Simulation summary

| formula | case | method | remark | result |
|---|---|---|---|---|
| AlCl3 on the bare 4H-SiC(11-20) surface | coverage 0.93 × 10¹⁴ cm⁻², molecular state | RPBE-D3//r2SCAN+rVV10 | the same calculation in r2SCAN+rVV10 missed its lab check | adsorption energy (against half a free Al2Cl6 molecule) -2.69 eV |
| B-for-Si substitution at the fluorite CoSi2 Σ3 (112)[1-10] STGB | solute replacing Si at 2.2 Å from the GB plane, coverage of 1 atom per 1.04 nm² | r2SCAN | not checked against measurements | segregation energy from a substitutional site in bulk CoSi2 (negative if bound) -0.41 eV |